Relaxed structures from a DFT study of these cases:
- interstitial O in ZrSi (Cmcm)
- interstitial O next to a vacancy of Zr in ZrSi (Cmcm)
- off-center O on Si's site in ZrSi (Cmcm)

They can include metastable forms and reference structures, such as a clean host or a free molecule. Learned potentials proposed many of the starting structures, and made any amorphous part.

A periodic cell (OSi96Zr96), relaxed in r2SCAN:
193
Lattice="15.0778 0 0 -7.5389 9.945 -11.2806 -7.5389 9.945 11.2806" pbc="T T T"
Si 1.869 9.128 -10.319
Si 5.67 9.128 -10.319
Si -5.653 9.171 -10.339
Si -1.886 9.171 -10.339
Zr -3.769 8.504 -8.459
Zr -0.007 8.495 -8.453
Zr 3.769 8.494 -8.46
Zr 7.546 8.495 -8.453
Si -5.654 10.723 -8.46
Si -1.885 10.723 -8.46
Si 1.888 10.714 -8.463
Si 5.651 10.714 -8.463
Zr -1.879 6.419 -6.585
Zr 1.883 6.412 -6.581
Zr 5.656 6.412 -6.581
Zr 9.418 6.419 -6.585
Si -5.653 9.175 -6.579
Si -1.886 9.175 -6.579
Si 1.883 9.169 -6.581
Si 5.655 9.169 -6.581
Zr -7.543 11.388 -6.584
Zr -3.769 11.389 -6.58
Zr 0.005 11.388 -6.584
Zr 3.769 11.388 -6.587
Si 0.001 5.748 -4.701
Si 3.769 5.746 -4.701
Si 7.538 5.748 -4.701
Si -3.769 5.797 -4.733
Zr -3.769 8.524 -4.698
Zr 0.001 8.507 -4.7
Zr 3.769 8.501 -4.703
Zr 7.537 8.507 -4.7
Si -5.659 10.727 -4.701
Si -1.88 10.727 -4.701
Si 1.887 10.719 -4.703
Si 5.652 10.719 -4.703
Zr -9.426 13.474 -4.703
Zr -5.655 13.476 -4.701
Zr -1.883 13.476 -4.701
Zr 1.887 13.474 -4.703
Si -11.308 15.691 -4.7
Si -7.541 15.687 -4.701
Si -3.769 15.691 -4.701
Si 0.002 15.687 -4.701
Si 11.308 4.339 -2.898
Si -0.002 4.198 -2.817
Si 3.769 4.194 -2.82
Si 7.541 4.198 -2.817
Zr -1.873 6.441 -2.824
Zr 1.888 6.417 -2.822
Zr 5.651 6.417 -2.822
Zr 9.412 6.441 -2.824
Si -5.657 9.182 -2.82
Si -1.882 9.182 -2.82
Si 1.888 9.171 -2.821
Si 5.651 9.171 -2.821
Zr -7.543 11.388 -2.822
Zr -3.769 11.389 -2.822
Zr 0.004 11.388 -2.822
Zr 3.769 11.388 -2.823
Si -7.543 14.136 -2.822
Si -3.769 14.139 -2.819
Si 0.004 14.136 -2.822
Si 3.769 14.142 -2.821
Zr -5.659 16.34 -2.822
Zr -1.88 16.34 -2.822
Zr -9.426 16.356 -2.822
Zr 1.887 16.356 -2.822
O 11.308 2.486 -0.94
Zr -1.894 3.517 -0.94
Zr 1.885 3.531 -0.94
Zr 5.654 3.531 -0.94
Zr 9.433 3.517 -0.94
Si 3.769 5.745 -0.94
Si -3.769 5.78 -0.94
Si 0.009 5.764 -0.94
Si 7.53 5.764 -0.94
Zr -3.769 8.517 -0.94
Zr 0.004 8.508 -0.94
Zr 3.769 8.501 -0.94
Zr 7.535 8.508 -0.94
Si -5.657 10.726 -0.94
Si -1.882 10.726 -0.94
Si 1.888 10.72 -0.94
Si 5.651 10.72 -0.94
Zr -9.427 13.472 -0.94
Zr -5.656 13.473 -0.94
Zr -1.882 13.473 -0.94
Zr 1.888 13.472 -0.94
Si -11.308 15.69 -0.94
Si -7.543 15.675 -0.94
Si -3.769 15.69 -0.94
Si 0.004 15.675 -0.94
Zr -11.308 18.447 -0.94
Zr -7.556 18.421 -0.94
Zr -3.769 18.447 -0.94
Zr 0.017 18.421 -0.94
Zr -0.005 1.44 0.941
Zr 3.769 1.442 0.941
Zr 7.544 1.44 0.941
Zr 11.308 1.442 0.928
Si -0.002 4.198 0.937
Si 3.769 4.194 0.94
Si 7.541 4.198 0.937
Zr -1.873 6.441 0.944
Zr 1.888 6.417 0.942
Zr 5.651 6.417 0.942
Zr 9.412 6.441 0.944
Si -5.657 9.182 0.94
Si -1.882 9.182 0.94
Si 1.888 9.171 0.941
Si 5.651 9.171 0.941
Zr -7.543 11.388 0.942
Zr -3.769 11.389 0.942
Zr 0.004 11.388 0.942
Zr 3.769 11.388 0.943
Si -7.543 14.136 0.942
Si -3.769 14.139 0.939
Si 0.004 14.136 0.942
Si 3.769 14.142 0.941
Zr -5.659 16.34 0.942
Zr -1.88 16.34 0.942
Zr -9.426 16.356 0.942
Zr 1.887 16.356 0.942
Si 11.308 4.339 1.018
Zr -1.888 3.532 2.817
Zr 1.882 3.53 2.818
Zr 5.657 3.53 2.818
Zr 9.427 3.532 2.817
Si 0.001 5.748 2.821
Si 3.769 5.746 2.821
Si 7.538 5.748 2.821
Zr -3.769 8.524 2.818
Zr 0.001 8.507 2.82
Zr 3.769 8.501 2.823
Zr 7.537 8.507 2.82
Si -5.659 10.727 2.821
Si -1.88 10.727 2.821
Si 1.887 10.719 2.823
Si 5.652 10.719 2.823
Zr -9.426 13.474 2.823
Zr -5.655 13.476 2.821
Zr -1.883 13.476 2.821
Zr 1.887 13.474 2.823
Si -11.308 15.691 2.82
Si -7.541 15.687 2.821
Si -3.769 15.691 2.821
Si 0.002 15.687 2.821
Si -3.769 5.797 2.853
Si -0.001 4.195 4.699
Si 3.769 4.196 4.7
Si 7.54 4.195 4.699
Si 11.308 4.205 4.701
Zr -1.879 6.419 4.705
Zr 1.883 6.412 4.7
Zr 5.656 6.412 4.7
Zr 9.418 6.419 4.705
Si -5.653 9.175 4.698
Si -1.886 9.175 4.698
Si 1.883 9.169 4.701
Si 5.655 9.169 4.701
Zr -7.543 11.388 4.704
Zr -3.769 11.389 4.7
Zr 0.005 11.388 4.704
Zr 3.769 11.388 4.707
Si -7.54 14.14 4.702
Si -3.769 14.141 4.701
Si 0.001 14.14 4.702
Si 3.769 14.15 4.699
Zr -3.769 8.504 6.579
Zr -0.007 8.495 6.573
Zr 3.769 8.494 6.58
Zr 7.546 8.495 6.573
Si -5.654 10.723 6.579
Si -1.885 10.723 6.579
Si 1.888 10.714 6.583
Si 5.651 10.714 6.583
Zr -9.427 13.477 6.583
Zr -5.657 13.475 6.582
Zr -1.882 13.475 6.582
Zr 1.888 13.477 6.583
Si 1.869 9.128 8.439
Si 5.67 9.128 8.439
Si -5.653 9.171 8.459
Si -1.886 9.171 8.459
Zr -7.544 11.385 8.459
Zr -3.769 11.387 8.46
Zr 0.005 11.385 8.459
Zr 3.769 11.387 8.473
Si 1.792 10.574 10.341
Si 5.747 10.574 10.341
Si -5.653 10.721 10.341
Si -1.886 10.721 10.341

A periodic cell (OSi96Zr95), relaxed in r2SCAN:
192
Lattice="15.0778 0 0 -7.5389 9.945 -11.2806 -7.5389 9.945 11.2806" pbc="T T T"
Si -5.641 9.145 -10.321
Si 5.637 9.134 -10.336
Si -1.886 9.172 -10.338
Si 1.882 9.172 -10.342
Zr -3.763 8.496 -8.452
Zr -0.002 8.501 -8.458
Zr 3.767 8.499 -8.458
Zr 7.534 8.488 -8.458
Si -5.649 10.721 -8.459
Si -1.884 10.722 -8.456
Si 1.882 10.722 -8.46
Si 5.654 10.731 -8.47
Zr -1.891 6.413 -6.573
Zr 1.895 6.419 -6.59
Zr 5.658 6.415 -6.586
Zr 9.426 6.415 -6.583
Si -5.652 9.17 -6.58
Si -1.885 9.173 -6.576
Si 1.884 9.175 -6.581
Si 5.652 9.176 -6.588
Zr -7.538 11.384 -6.584
Zr -3.774 11.39 -6.583
Zr 0 11.391 -6.579
Zr 3.77 11.391 -6.582
Si -3.785 5.726 -4.684
Si 7.542 5.749 -4.704
Si 0.02 5.774 -4.719
Si 3.779 5.753 -4.71
Zr -3.772 8.498 -4.698
Zr 0.002 8.515 -4.698
Zr 3.775 8.51 -4.703
Zr 7.537 8.506 -4.705
Si -5.654 10.719 -4.7
Si -1.888 10.726 -4.699
Si 1.887 10.725 -4.7
Si 5.656 10.724 -4.703
Zr -9.423 13.479 -4.706
Zr -5.658 13.477 -4.708
Zr -1.888 13.479 -4.705
Zr 1.884 13.48 -4.699
Si -11.31 15.696 -4.703
Si -7.541 15.694 -4.706
Si -3.773 15.69 -4.705
Si -0.001 15.697 -4.703
Si -0.031 4.304 -2.861
Si 3.789 4.202 -2.836
Si 7.543 4.2 -2.823
Si 11.388 4.178 -2.766
Zr -1.891 6.43 -2.835
Zr 1.916 6.435 -2.826
Zr 5.664 6.424 -2.826
Zr 9.419 6.414 -2.815
Si -5.658 9.17 -2.821
Si -1.889 9.175 -2.818
Si 1.893 9.18 -2.822
Si 5.658 9.177 -2.822
Zr -7.538 11.391 -2.821
Zr -3.772 11.386 -2.821
Zr 0 11.392 -2.82
Zr 3.773 11.393 -2.822
Si -7.539 14.145 -2.824
Si -3.773 14.138 -2.825
Si -0.001 14.143 -2.822
Si 3.771 14.145 -2.823
Zr -1.888 16.348 -2.819
Zr -9.425 16.361 -2.823
Zr -5.655 16.36 -2.821
Zr 1.882 16.361 -2.818
Si -0.012 5.844 -0.972
Zr 1.93 3.522 -0.949
Zr 5.66 3.532 -0.94
Zr 9.406 3.531 -0.938
Si -3.755 5.739 -0.945
Si 7.539 5.747 -0.939
Si 3.789 5.753 -0.943
Zr -3.782 8.505 -0.94
Zr 0.011 8.53 -0.949
Zr 3.777 8.505 -0.94
Zr 7.536 8.504 -0.938
Si -5.656 10.716 -0.938
Si -1.888 10.723 -0.937
Si 1.89 10.723 -0.936
Si 5.656 10.721 -0.938
Zr -9.423 13.475 -0.942
Zr -5.657 13.471 -0.942
Zr -1.885 13.47 -0.942
Zr 1.886 13.475 -0.942
Si -11.308 15.687 -0.941
Si -7.54 15.691 -0.941
Si -3.773 15.674 -0.941
Si -0.001 15.687 -0.94
Zr -11.306 18.441 -0.942
Zr -7.543 18.446 -0.94
Zr -3.779 18.415 -0.939
Zr -0.005 18.447 -0.93
O -0.154 2.96 -0.531
Si -0.172 4.16 0.796
Zr 0.01 1.396 0.935
Zr 3.77 1.447 0.943
Zr 7.537 1.441 0.941
Zr 11.293 1.42 0.947
Si 3.778 4.198 0.936
Si 7.542 4.2 0.943
Si 11.395 4.161 0.877
Zr -1.878 6.399 0.927
Zr 1.869 6.382 0.919
Zr 5.654 6.419 0.944
Zr 9.421 6.412 0.934
Si -5.658 9.167 0.946
Si -1.885 9.163 0.937
Si 1.888 9.157 0.942
Si 5.655 9.174 0.946
Zr -7.539 11.389 0.945
Zr -3.773 11.381 0.944
Zr 0 11.384 0.943
Zr 3.773 11.387 0.945
Si -7.539 14.143 0.94
Si -3.77 14.133 0.939
Si 0.001 14.135 0.937
Si 3.772 14.139 0.94
Zr -1.886 16.339 0.941
Zr 1.885 16.349 0.94
Zr -9.424 16.358 0.942
Zr -5.655 16.356 0.94
Zr -1.879 3.544 2.823
Zr 1.847 3.547 2.774
Zr 5.65 3.534 2.822
Zr 9.427 3.538 2.817
Si -3.778 5.722 2.795
Si 0.004 5.742 2.809
Si 3.762 5.749 2.816
Si 7.541 5.749 2.821
Zr -3.773 8.494 2.822
Zr -0.001 8.505 2.823
Zr 3.773 8.503 2.827
Zr 7.535 8.506 2.83
Si -5.658 10.717 2.828
Si -1.89 10.717 2.823
Si 1.888 10.715 2.821
Si 5.657 10.721 2.83
Zr -9.423 13.476 2.823
Zr -5.653 13.474 2.818
Zr -1.883 13.47 2.82
Zr 1.886 13.471 2.818
Si -11.308 15.688 2.821
Si -7.54 15.693 2.823
Si -3.768 15.687 2.817
Si 0.002 15.685 2.819
Si 0.003 4.201 4.688
Si 3.755 4.195 4.688
Si 7.542 4.2 4.697
Si 11.303 4.201 4.697
Zr -1.89 6.414 4.69
Zr 1.883 6.42 4.7
Zr 5.651 6.417 4.7
Zr 9.425 6.42 4.701
Si -5.658 9.178 4.712
Si -1.887 9.168 4.7
Si 1.884 9.172 4.705
Si 5.653 9.182 4.717
Zr -7.54 11.392 4.717
Zr -3.779 11.388 4.71
Zr 0.002 11.386 4.699
Zr 3.774 11.389 4.709
Si -7.532 14.147 4.696
Si -3.765 14.141 4.694
Si 0.008 14.14 4.7
Si 3.764 14.142 4.702
Zr -3.773 8.506 6.581
Zr -0.002 8.502 6.58
Zr 3.77 8.507 6.588
Zr 7.529 8.51 6.594
Si -5.681 10.74 6.611
Si -1.885 10.723 6.577
Si 1.886 10.725 6.583
Si 5.67 10.746 6.617
Zr -9.422 13.495 6.582
Zr -5.649 13.497 6.578
Zr -1.879 13.477 6.574
Zr 1.888 13.483 6.586
Si 5.642 9.15 8.472
Si -5.66 9.167 8.454
Si -1.885 9.174 8.459
Si 1.883 9.176 8.466
Zr -3.765 11.399 8.455
Zr -0.002 11.388 8.461
Zr 3.76 11.378 8.462
Zr -7.56 11.449 8.557
Si -5.592 10.652 10.344
Si -1.883 10.721 10.341
Si 1.883 10.734 10.342
Si 5.576 10.654 10.352

A periodic cell (OSi96Zr95), relaxed in r2SCAN:
192
Lattice="15.0778 0 0 -7.5389 9.945 -11.2806 -7.5389 9.945 11.2806" pbc="T T T"
Si 1.873 9.138 -10.323
Si 5.671 9.14 -10.346
Si -5.651 9.174 -10.344
Si -1.884 9.173 -10.338
Zr -3.767 8.502 -8.459
Zr -0.003 8.499 -8.455
Zr 3.777 8.501 -8.471
Zr 7.54 8.504 -8.463
Si -5.652 10.725 -8.461
Si -1.884 10.723 -8.456
Si 1.904 10.728 -8.481
Si 5.64 10.741 -8.489
Zr -1.876 6.413 -6.573
Zr 1.883 6.418 -6.583
Zr 5.655 6.418 -6.584
Zr 9.415 6.42 -6.588
Si -5.654 9.175 -6.584
Si -1.883 9.172 -6.578
Si 1.886 9.176 -6.588
Si 5.656 9.182 -6.595
Zr -7.544 11.391 -6.59
Zr -3.769 11.39 -6.579
Zr 0.01 11.39 -6.59
Zr 3.77 11.39 -6.591
Si 0.014 5.725 -4.68
Si -3.786 5.781 -4.718
Si 3.768 5.751 -4.702
Si 7.537 5.752 -4.703
Zr -3.77 8.519 -4.699
Zr 0.004 8.497 -4.699
Zr 3.772 8.507 -4.71
Zr 7.533 8.51 -4.705
Si -5.659 10.723 -4.703
Si -1.877 10.724 -4.702
Si 1.887 10.718 -4.705
Si 5.652 10.723 -4.708
Zr -9.425 13.477 -4.706
Zr -5.653 13.477 -4.699
Zr -1.884 13.476 -4.703
Zr 1.885 13.476 -4.703
Si -11.307 15.693 -4.705
Si -7.539 15.691 -4.703
Si -3.769 15.693 -4.7
Si 0 15.689 -4.699
Si 11.363 4.313 -2.862
Si -0.08 4.172 -2.762
Si 3.768 4.2 -2.823
Si 7.534 4.203 -2.819
Zr -1.879 6.427 -2.826
Zr 1.891 6.414 -2.815
Zr 5.65 6.422 -2.825
Zr 9.406 6.432 -2.815
Si -5.659 9.176 -2.822
Si -1.883 9.173 -2.817
Si 1.89 9.169 -2.824
Si 5.65 9.177 -2.825
Zr -7.543 11.39 -2.824
Zr -3.769 11.387 -2.823
Zr 0.004 11.383 -2.823
Zr 3.769 11.39 -2.824
Si -7.541 14.139 -2.823
Si -3.769 14.139 -2.819
Si 0.002 14.134 -2.822
Si 3.77 14.144 -2.822
Zr -5.655 16.346 -2.82
Zr -1.882 16.342 -2.819
Zr -9.424 16.357 -2.824
Zr 1.887 16.357 -2.821
O 11.362 2.647 -0.94
Zr 1.906 3.533 -0.94
Zr 5.649 3.534 -0.94
Zr 9.417 3.511 -0.94
Si -0.014 5.742 -0.94
Si 3.77 5.747 -0.94
Si -3.747 5.785 -0.94
Si 7.524 5.764 -0.94
Zr -3.781 8.512 -0.94
Zr 0.013 8.506 -0.94
Zr 3.772 8.504 -0.94
Zr 7.531 8.51 -0.94
Si -5.657 10.723 -0.94
Si -1.883 10.721 -0.94
Si 1.887 10.715 -0.94
Si 5.651 10.722 -0.94
Zr -9.425 13.474 -0.94
Zr -5.656 13.473 -0.94
Zr -1.884 13.469 -0.94
Zr 1.887 13.471 -0.94
Si -11.308 15.69 -0.94
Si -7.541 15.679 -0.94
Si -3.768 15.687 -0.94
Si 0.004 15.67 -0.94
Zr -11.303 18.446 -0.94
Zr -7.551 18.428 -0.94
Zr -3.768 18.444 -0.94
Zr 0.017 18.408 -0.94
Zr 11.31 1.474 0.842
Zr 0.017 1.428 0.943
Zr 3.773 1.443 0.941
Zr 7.542 1.449 0.943
Si -0.08 4.172 0.882
Si 3.768 4.2 0.943
Si 7.534 4.203 0.939
Zr -1.879 6.427 0.945
Zr 1.891 6.414 0.934
Zr 5.65 6.422 0.944
Zr 9.406 6.432 0.935
Si -5.659 9.176 0.942
Si -1.883 9.173 0.937
Si 1.89 9.169 0.944
Si 5.65 9.177 0.944
Zr -7.543 11.39 0.944
Zr -3.769 11.387 0.943
Zr 0.004 11.383 0.943
Zr 3.769 11.39 0.944
Si -7.541 14.139 0.943
Si -3.769 14.139 0.939
Si 0.002 14.134 0.942
Si 3.77 14.144 0.942
Zr -5.655 16.346 0.94
Zr -1.882 16.342 0.939
Zr -9.424 16.357 0.944
Zr 1.887 16.357 0.941
Si 11.363 4.313 0.982
Zr -1.885 3.547 2.82
Zr 1.883 3.539 2.815
Zr 5.656 3.534 2.821
Zr 9.432 3.548 2.803
Si 0.014 5.725 2.8
Si -3.786 5.781 2.838
Si 3.768 5.751 2.822
Si 7.537 5.752 2.823
Zr -3.77 8.519 2.819
Zr 0.004 8.497 2.819
Zr 3.772 8.507 2.83
Zr 7.533 8.51 2.825
Si -5.659 10.723 2.823
Si -1.877 10.724 2.822
Si 1.887 10.718 2.825
Si 5.652 10.723 2.828
Zr -9.425 13.477 2.826
Zr -5.653 13.477 2.819
Zr -1.884 13.476 2.823
Zr 1.885 13.476 2.823
Si -11.307 15.693 2.825
Si -7.539 15.691 2.822
Si -3.769 15.693 2.82
Si 0 15.689 2.819
Si 0.007 4.199 4.698
Si 3.766 4.198 4.698
Si 7.54 4.198 4.699
Si 11.303 4.204 4.699
Zr -1.876 6.413 4.693
Zr 1.883 6.418 4.703
Zr 5.655 6.418 4.704
Zr 9.415 6.42 4.708
Si -5.654 9.175 4.703
Si -1.883 9.172 4.698
Si 1.886 9.176 4.708
Si 5.656 9.182 4.715
Zr -7.544 11.391 4.71
Zr -3.769 11.39 4.699
Zr 0.01 11.39 4.709
Zr 3.77 11.39 4.711
Si -7.532 14.144 4.703
Si -3.773 14.143 4.703
Si 0.001 14.143 4.701
Si 3.764 14.149 4.701
Zr -3.767 8.502 6.579
Zr -0.003 8.499 6.574
Zr 3.777 8.501 6.591
Zr 7.54 8.504 6.583
Si -5.652 10.725 6.581
Si -1.884 10.723 6.576
Si 1.904 10.728 6.601
Si 5.64 10.741 6.609
Zr -9.424 13.492 6.581
Zr -5.656 13.484 6.585
Zr -1.882 13.479 6.58
Zr 1.893 13.493 6.597
Si 1.873 9.138 8.443
Si 5.671 9.14 8.466
Si -5.651 9.174 8.464
Si -1.884 9.173 8.458
Zr -7.522 11.373 8.458
Zr -3.766 11.388 8.46
Zr 0.003 11.395 8.458
Zr 3.771 11.419 8.559
Si 1.785 10.596 10.341
Si 5.76 10.637 10.341
Si -5.649 10.735 10.341
Si -1.886 10.722 10.341

A periodic cell (OSi95Zr96), relaxed in r2SCAN:
192
Lattice="15.0778 0 0 -7.5389 9.945 -11.2806 -7.5389 9.945 11.2806" pbc="T T T"
Si -5.674 9.167 -10.346
Si -1.885 9.17 -10.349
Si 1.904 9.167 -10.346
Zr -3.777 8.509 -8.471
Zr 0.008 8.509 -8.471
Zr 3.78 8.494 -8.468
Zr 7.528 8.494 -8.468
Si -5.692 10.726 -8.495
Si -1.885 10.72 -8.476
Si 1.923 10.726 -8.495
Si 5.654 10.691 -8.495
Zr -1.885 6.419 -6.582
Zr 1.885 6.417 -6.581
Zr 5.654 6.411 -6.581
Zr 9.423 6.417 -6.581
Si -5.662 9.175 -6.597
Si -1.885 9.17 -6.592
Si 1.893 9.175 -6.597
Si 5.654 9.164 -6.582
Zr -7.552 11.387 -6.607
Zr -3.78 11.383 -6.6
Zr 0.01 11.383 -6.6
Zr 3.782 11.387 -6.607
Si 3.77 5.744 -4.701
Si 7.539 5.744 -4.701
Si -3.767 5.753 -4.701
Si -0.002 5.753 -4.701
Zr -3.773 8.51 -4.711
Zr 0.004 8.51 -4.711
Zr 3.769 8.501 -4.705
Zr 7.54 8.501 -4.705
Si -5.662 10.719 -4.713
Si -1.885 10.721 -4.716
Si 1.893 10.719 -4.713
Si 5.654 10.716 -4.708
Zr -9.424 13.475 -4.705
Zr -5.659 13.472 -4.707
Zr -1.885 13.467 -4.712
Zr 1.889 13.472 -4.707
Si -11.31 15.694 -4.7
Si -7.538 15.694 -4.7
Si -3.77 15.682 -4.704
Si 0.001 15.682 -4.704
Si 0 4.208 -2.817
Si 3.766 4.197 -2.818
Si 7.542 4.197 -2.818
Si 11.309 4.208 -2.817
Zr -1.885 6.444 -2.826
Zr 1.89 6.423 -2.826
Zr 5.654 6.415 -2.82
Zr 9.419 6.423 -2.826
Si -5.656 9.175 -2.825
Si -1.885 9.18 -2.826
Si 1.887 9.175 -2.825
Si 5.654 9.169 -2.822
Zr -7.541 11.387 -2.826
Zr -3.772 11.384 -2.829
Zr 0.003 11.384 -2.829
Zr 3.772 11.387 -2.826
Si -7.54 14.142 -2.822
Si -3.771 14.129 -2.825
Si 0.001 14.129 -2.825
Si 3.77 14.142 -2.822
Zr -1.885 16.325 -2.825
Zr -9.424 16.361 -2.818
Zr -5.649 16.355 -2.817
Zr 1.879 16.355 -2.817
O 13.193 1.656 -0.94
Zr 1.883 3.536 -0.94
Zr 5.654 3.533 -0.94
Zr 9.426 3.536 -0.94
Zr -1.885 3.679 -0.94
Si -3.786 5.797 -0.94
Si 0.017 5.797 -0.94
Si 3.768 5.75 -0.94
Si 7.54 5.75 -0.94
Zr -3.772 8.524 -0.94
Zr 0.003 8.524 -0.94
Zr 3.769 8.505 -0.94
Zr 7.539 8.505 -0.94
Si -5.658 10.722 -0.94
Si -1.885 10.722 -0.94
Si 1.888 10.722 -0.94
Si 5.654 10.72 -0.94
Zr -9.424 13.475 -0.94
Zr -5.658 13.471 -0.94
Zr -1.885 13.456 -0.94
Zr 1.889 13.471 -0.94
Si -11.31 15.692 -0.94
Si -7.537 15.692 -0.94
Si -3.765 15.664 -0.94
Si -0.004 15.664 -0.94
Zr -11.321 18.449 -0.94
Zr -7.527 18.449 -0.94
Zr -3.778 18.385 -0.94
Zr 0.009 18.385 -0.94
Zr -0.148 1.433 0.807
Zr 11.456 1.433 0.807
Zr 3.748 1.444 0.927
Zr 7.56 1.444 0.927
Si 0 4.208 0.937
Si 3.766 4.197 0.938
Si 7.542 4.197 0.938
Si 11.309 4.208 0.937
Zr -1.885 6.444 0.946
Zr 1.89 6.423 0.946
Zr 5.654 6.415 0.94
Zr 9.419 6.423 0.946
Si -5.656 9.175 0.945
Si -1.885 9.18 0.946
Si 1.887 9.175 0.945
Si 5.654 9.169 0.942
Zr -7.541 11.387 0.946
Zr -3.772 11.384 0.948
Zr 0.003 11.384 0.948
Zr 3.772 11.387 0.946
Si -7.54 14.142 0.942
Si -3.771 14.129 0.945
Si 0.001 14.129 0.945
Si 3.77 14.142 0.942
Zr -1.885 16.325 0.945
Zr -9.424 16.361 0.938
Zr -5.649 16.355 0.937
Zr 1.879 16.355 0.937
Si -1.885 19.092 0.883
Zr -1.885 3.528 2.811
Zr 1.873 3.529 2.809
Zr 5.654 3.526 2.811
Zr 9.436 3.529 2.809
Si 3.77 5.744 2.821
Si 7.539 5.744 2.821
Si -3.767 5.753 2.821
Si -0.002 5.753 2.821
Zr -3.773 8.51 2.831
Zr 0.004 8.51 2.831
Zr 3.769 8.501 2.825
Zr 7.54 8.501 2.825
Si -5.662 10.719 2.833
Si -1.885 10.721 2.836
Si 1.893 10.719 2.833
Si 5.654 10.716 2.828
Zr -9.424 13.475 2.825
Zr -5.659 13.472 2.827
Zr -1.885 13.467 2.832
Zr 1.889 13.472 2.827
Si -11.31 15.694 2.82
Si -7.538 15.694 2.82
Si -3.77 15.682 2.824
Si 0.001 15.682 2.824
Si -0.003 4.2 4.696
Si 3.765 4.191 4.692
Si 7.544 4.191 4.692
Si 11.312 4.2 4.696
Zr -1.885 6.419 4.702
Zr 1.885 6.417 4.701
Zr 5.654 6.411 4.701
Zr 9.423 6.417 4.701
Si -5.662 9.175 4.717
Si -1.885 9.17 4.712
Si 1.893 9.175 4.717
Si 5.654 9.164 4.702
Zr -7.552 11.387 4.727
Zr -3.78 11.383 4.72
Zr 0.01 11.383 4.72
Zr 3.782 11.387 4.727
Si -7.542 14.145 4.705
Si -3.774 14.136 4.708
Si 0.005 14.136 4.708
Si 3.773 14.145 4.705
Zr -3.777 8.509 6.591
Zr 0.008 8.509 6.591
Zr 3.78 8.494 6.588
Zr 7.528 8.494 6.588
Si -5.692 10.726 6.615
Si -1.885 10.72 6.596
Si 1.923 10.726 6.615
Si 5.654 10.691 6.615
Zr -9.424 13.473 6.589
Zr -5.666 13.474 6.591
Zr -1.885 13.471 6.59
Zr 1.897 13.474 6.591
Si 5.654 9.147 8.518
Si -5.674 9.167 8.466
Si -1.885 9.17 8.469
Si 1.904 9.167 8.466
Zr -3.791 11.389 8.473
Zr 0.021 11.389 8.473
Zr -7.687 11.378 8.594
Zr 3.918 11.378 8.594
Si -5.704 10.721 10.341
Si -1.885 10.724 10.341
Si 1.935 10.721 10.341
